Calculated properties

DFT-LDA run on R-stacked bilayer MoSe2 halfway between the AbA BcB and AbA CaC stackings, bottom-up stacking notation, uppercase anions, clamped-ion calculation with symmetric dual-gate doping and 300 K carriers (remark: not checked against measurements) finished: electronic free-energy difference ΔF from the AbA BcB configuration at 3×10¹³ holes/cm² = 22.64 meV per unit cell, electronic free-energy difference ΔF from the AbA BcB configuration at 1×10¹³ holes/cm² = 21.26 meV per unit cell, electronic free-energy difference ΔF from the AbA BcB configuration at 0.3×10¹³ holes/cm² = 20.69 meV per unit cell, electronic free energy relative to AbA BcB stacking with no carriers = 20.43 meV per unit cell, electronic free-energy difference ΔF from the AbA BcB configuration at 0.3×10¹³ electrons/cm² = 20.45 meV per unit cell, electronic free-energy difference ΔF from the AbA BcB configuration at 1×10¹³ electrons/cm² = 20.46 meV per unit cell
DFT-LDA run on R-stacked bilayer WSe2 halfway between the AbA BcB and AbA CaC stackings, bottom-up stacking notation, uppercase anions, clamped-ion calculation with symmetric dual-gate doping and 300 K carriers (remark: not checked against measurements) finished: electronic free-energy difference ΔF from the AbA BcB configuration at 3×10¹³ holes/cm² = 20.20 meV per unit cell, electronic free-energy difference ΔF from the AbA BcB configuration at 1×10¹³ holes/cm² = 19.25 meV per unit cell, electronic free-energy difference ΔF from the AbA BcB configuration at 0.3×10¹³ holes/cm² = 18.81 meV per unit cell, electronic free energy relative to AbA BcB stacking with no carriers = 18.61 meV per unit cell, electronic free-energy difference ΔF from the AbA BcB configuration at 0.3×10¹³ electrons/cm² = 18.61 meV per unit cell, electronic free-energy difference ΔF from the AbA BcB configuration at 1×10¹³ electrons/cm² = 18.60 meV per unit cell